First-principles data

crystal & symmetry & system & functional & result \\
\hline
Cs$_3$KTa$_2$Cl$_{12}$ & P$\bar{4}$m2, no. 115 & - & PET-OMat-S (machine-learned potential) & Γ-point frequency of the computational cell's topmost phonon branch 321.3 cm⁻¹; formation energy referenced to the Fm$\bar{3}$m phases of Cs$_2$TaCl$_6$ and K$_2$TaCl$_6$ 3.004 meV/atom \\
Si$_3$C$_5$ & P$\bar{4}$3m, no. 215 & - & r2SCAN & computed band gap 1.71 eV \\
Cd6Se2STe3 & P31m & - & PBEsol & polycrystalline transverse sound velocity 1.582 km s⁻¹; θ$_D$^el 169.9 K \\
hafnium ditelluride & P$\bar{3}$m1, no. 164 & ultrathin sheet, 2 layers thick & PBE+D3(BJ) & workfunction 4.75 eV \\